{"compound": "cubic TiCu3NaSe4", "space_group": "No. 215", "method": "HSE", "calculated band gap [eV]": 2.4}